DFT results

formula; symmetry; system; functional; remark; result
Bi substituting for Mo in amorphous MoN; -; averaged over sites; DFT-r2SCAN; a learned potential made the glass; "Bader partial charge of bismuth 0.83 e; V_Bader(Bi) 18.4 Å^3; Bi magnetic moment 0 μB; nearest-neighbour distance from Bi 2.33 Å"
PtAl2; Fm-3m; Bi migration by the vacancy mechanism, on Al's site, paired with a vacancy of Al; DFT-r2SCAN; -; "Q_Bader(Bi), lowest-energy state 0.32 e; local magnetic moment on Bi in the most stable configuration 0 μB; ΔV_rel (ground state) 7.8 Å^3; shortest Bi–Pt interatomic distance in the most stable configuration 2.69 Å; shortest Bi–Al interatomic distance in the most stable configuration 3.03 Å"